Q: What does GGA-PBEsol give for tetragonal HfTiZn (P4/nmm, #129)?
A: The elastic stiffness c33 is 147.7 GPa, the elastic stiffness c44 is 30.05 GPa and the VRH Poisson's ratio is 0.402.

Q: What does GGA-PBEsol give for rhombohedral K₂AuH (R3̄m, #166)?
A: The elastic stiffness c33 is 27.94 GPa, the elastic stiffness c44 is 11.38 GPa, the VRH Poisson's ratio is 0.290, the longitudinal sound speed in the polycrystalline material is 2.294 km s⁻¹, the polycrystalline transverse sound velocity is 1.247 km s⁻¹ and the Debye temperature derived from elastic moduli is 136.5 K.

Task: estimate the vdW-DF3-opt2 result for trigonal Cs₂PbF₆ (P3̄m1, #164).
Answer: elastic stiffness c33 34.85 GPa, elastic stiffness c44 14.88 GPa, VRH Poisson's ratio 0.291, longitudinal sound speed in the polycrystalline material 2.792 km s⁻¹, polycrystalline transverse sound velocity 1.516 km s⁻¹ and Debye temperature derived from elastic moduli 187.0 K

Q: What does GGA-PBEsol give for tetragonal Y₃PdCd₂ (P4/mmm, #123)?
A: The elastic stiffness c33 is 87.84 GPa, the elastic stiffness c44 is 36.32 GPa, the VRH Poisson's ratio is 0.334, the longitudinal sound speed in the polycrystalline material is 3.945 km s⁻¹, the polycrystalline transverse sound velocity is 1.968 km s⁻¹ and the Debye temperature derived from elastic moduli is 229.3 K.

Task: estimate the GGA-PBEsol result for tetragonal CuGa₄AlTe₈ (P4̄2m, #111).
Answer: elastic stiffness c33 53.23 GPa, elastic stiffness c44 26.41 GPa, VRH Poisson's ratio 0.257, longitudinal sound speed in the polycrystalline material 3.373 km s⁻¹, polycrystalline transverse sound velocity 1.930 km s⁻¹ and Debye temperature derived from elastic moduli 207.0 K

Q: What does HSE give for tetragonal Al₄NP₂Sb (P4̄m2, #115)?
A: The elastic stiffness c33 is 118.9 GPa, the elastic stiffness c44 is 56.09 GPa, the VRH Poisson's ratio is 0.276, the empirically predicted hardness H_V is 7.489 GPa, the longitudinal sound speed in the polycrystalline material is 6.924 km s⁻¹ and the polycrystalline transverse sound velocity is 3.854 km s⁻¹.

Task: estimate the GGA-PBEsol result for MgNb2Rh3 (P4/mmm).
Answer: elastic stiffness c33 242.9 GPa, elastic stiffness c44 95.79 GPa, polarization-averaged intraband plasma energy 5.798 eV, intraband plasma frequency ω_p (E ∥ ab) 6.148 eV, free-carrier plasma energy in the c direction 5.026 eV and orientationally averaged ρλ figure of merit 7.772 10⁻¹⁶ Ω m²

Task: estimate the GGA-PBEsol result for tetragonal MgY₂ScC (P4/mmm, #123).
Answer: elastic stiffness c33 156.0 GPa, elastic stiffness c44 52.49 GPa, VRH Poisson's ratio 0.222, longitudinal sound speed in the polycrystalline material 6.107 km s⁻¹, polycrystalline transverse sound velocity 3.651 km s⁻¹ and Debye temperature derived from elastic moduli 427.6 K

Q: What does GGA-PBEsol give for trigonal TlCdRhCl₆ (P312, #149)?
A: The elastic stiffness c33 is 21.09 GPa, the elastic stiffness c44 is 8.73 GPa, the VRH Poisson's ratio is 0.338, the longitudinal sound speed in the polycrystalline material is 2.772 km s⁻¹, the polycrystalline transverse sound velocity is 1.373 km s⁻¹ and the Debye temperature derived from elastic moduli is 152.0 K.

Q: What does HSE give for YScGa2N4 (P4/mmm)?
A: The elastic stiffness c33 is 348.8 GPa, the elastic stiffness c44 is 153.2 GPa, the VRH Poisson's ratio is 0.215, the longitudinal sound speed in the polycrystalline material is 7.994 km s⁻¹, the polycrystalline transverse sound velocity is 4.814 km s⁻¹ and the Debye temperature derived from elastic moduli is 703.0 K.

Q: What does GGA-PBEsol give for tetragonal LiPtH (P4/mmm, #123)?
A: The elastic stiffness c33 is 110.1 GPa, the elastic stiffness c44 is 32.39 GPa, the polarization-averaged intraband plasma energy is 6.359 eV, the intraband plasma frequency ω_p (E ∥ ab) is 6.778 eV, the free-carrier plasma energy in the c direction is 5.425 eV and the orientationally averaged ρλ figure of merit is 13.12 10⁻¹⁶ Ω m².

Task: estimate the GGA-PBEsol result for rhombohedral W₂VMoC₄ (R3m, #160).
Answer: elastic stiffness c33 531.2 GPa, elastic stiffness c44 230.2 GPa, VRH Poisson's ratio 0.284, longitudinal sound speed in the polycrystalline material 7.159 km s⁻¹, polycrystalline transverse sound velocity 3.929 km s⁻¹ and Debye temperature derived from elastic moduli 607.9 K

Q: What does GGA-PBEsol give for tetragonal MgPd₅As (P4/mmm, #123)?
A: The elastic stiffness c33 is 220.1 GPa, the elastic stiffness c44 is 72.37 GPa, the VRH Poisson's ratio is 0.327, the longitudinal sound speed in the polycrystalline material is 4.984 km s⁻¹, the polycrystalline transverse sound velocity is 2.529 km s⁻¹ and the Debye temperature derived from elastic moduli is 338.9 K.

Q: What does GGA-PBEsol give for tetragonal MoNiCu₂ (P4mm, #99)?
A: The elastic stiffness c33 is 262.4 GPa, the elastic stiffness c44 is 131.4 GPa, the polarization-averaged intraband plasma energy is 5.571 eV, the intraband plasma frequency ω_p (E ∥ ab) is 6.274 eV, the free-carrier plasma energy in the c direction is 3.792 eV and the orientationally averaged ρλ figure of merit is 8.646 10⁻¹⁶ Ω m².

Q: What does GGA-PBEsol give for hexagonal Ta₄V₃ (P6/mmm, #191)?
A: The elastic stiffness c33 is 345.6 GPa, the elastic stiffness c44 is 67.36 GPa, the VRH Poisson's ratio is 0.362, the longitudinal sound speed in the polycrystalline material is 4.693 km s⁻¹, the polycrystalline transverse sound velocity is 2.185 km s⁻¹ and the Debye temperature derived from elastic moduli is 291.8 K.

Task: estimate the GGA-PBEsol result for rhombohedral KLaCs₂I₆ (R3, #146).
Answer: elastic stiffness c33 6.92 GPa, elastic stiffness c44 3.68 GPa, VRH Poisson's ratio 0.367, longitudinal sound speed in the polycrystalline material 1.740 km s⁻¹, polycrystalline transverse sound velocity 0.796 km s⁻¹ and Debye temperature derived from elastic moduli 71.95 K

Q: What does GGA-PBEsol give for hexagonal CaCuAl (P6̄2m, #189)?
A: The elastic stiffness c33 is 99.71 GPa, the elastic stiffness c44 is 44.23 GPa, the VRH Poisson's ratio is 0.263, the longitudinal sound speed in the polycrystalline material is 5.380 km s⁻¹, the polycrystalline transverse sound velocity is 3.051 km s⁻¹ and the Debye temperature derived from elastic moduli is 376.7 K.

Task: estimate the GGA-PBEsol result for rhombohedral V₆Nb (R3̄, #148).
Answer: elastic stiffness c33 245.2 GPa, elastic stiffness c44 54.26 GPa, VRH Poisson's ratio 0.402, longitudinal sound speed in the polycrystalline material 5.941 km s⁻¹, polycrystalline transverse sound velocity 2.410 km s⁻¹ and Debye temperature derived from elastic moduli 340.1 K

Task: estimate the HSE result for tetragonal Ti₃BC₃ (P4/mmm, #123).
Answer: elastic stiffness c33 627.0 GPa, elastic stiffness c44 152.2 GPa, VRH Poisson's ratio 0.203, longitudinal sound speed in the polycrystalline material 10.19 km s⁻¹, polycrystalline transverse sound velocity 6.222 km s⁻¹ and Debye temperature derived from elastic moduli 957.0 K

Q: What does GGA-PBEsol give for ScHfCuZn (P4mm)?
A: The elastic stiffness c33 is 130.1 GPa, the elastic stiffness c44 is 58.88 GPa, the polarization-averaged intraband plasma energy is 3.296 eV, the intraband plasma frequency ω_p (E ∥ ab) is 2.985 eV, the free-carrier plasma energy in the c direction is 3.844 eV and the orientationally averaged ρλ figure of merit is 12.74 10⁻¹⁶ Ω m².

Q: What does rVV10 give for trigonal Mo₃SSe₃Te₂ (P3m1, #156)?
A: The elastic stiffness c33 is 47.14 GPa, the elastic stiffness c44 is 1.77 GPa and the VRH Poisson's ratio is 0.329.

Task: estimate the GGA-PBEsol result for Cd2PbZnSe4 (I-42m).
Answer: elastic stiffness c33 50.23 GPa, elastic stiffness c44 9.93 GPa, largest normal-mode wavenumber at the simulation cell's Brillouin-zone center 202.3 cm⁻¹, VRH Poisson's ratio 0.427, longitudinal sound speed in the polycrystalline material 3.154 km s⁻¹ and polycrystalline transverse sound velocity 1.127 km s⁻¹

Task: estimate the GGA-PBEsol result for V4AuCuC2 (P-6m2).
Answer: elastic stiffness c33 309.4 GPa, elastic stiffness c44 69.26 GPa, VRH Poisson's ratio 0.310, longitudinal sound speed in the polycrystalline material 6.053 km s⁻¹, polycrystalline transverse sound velocity 3.174 km s⁻¹ and Debye temperature derived from elastic moduli 466.5 K

Task: estimate the GGA-PBEsol result for tetragonal Au₂Ag₂SnSb (I4mm, #107).
Answer: elastic stiffness c33 123.9 GPa, elastic stiffness c44 27.33 GPa, VRH Poisson's ratio 0.389, longitudinal sound speed in the polycrystalline material 3.382 km s⁻¹, polycrystalline transverse sound velocity 1.441 km s⁻¹ and Debye temperature derived from elastic moduli 178.8 K